Computed values

α-cristobalite SiO2(101) slab with 4.9 single Si–OH groups per square nanometer of surface, reaction Ge-O-H* + SiMe3(NMe2) → Ge-O-SiMe3* + HNMe2 (next cycle's ligand exchange; following O-H* + GeCl4 → O-GeCl3* + HCl and then O-GeCl3* + H2O → O-GeCl2(OH)* + HCl and then O-GeCl2(OH)* + H2O → O-GeCl(OH)2* + HCl and then O-GeCl(OH)2* + H2O → O-Ge(OH)3* + HCl; the grafted Ge is bonded to one O of the surface), 1.63 nm² cell
functional: rev-vdW-DF2//r2SCAN+rVV10
remark: r2SCAN+rVV10 missed its lab check on barriers
activation barrier (from the adsorbed state): 0.54 eV
transition-state energy (relative to the separated reactants): -0.41 eV
reverse barrier (from the adsorbed products): 0.85 eV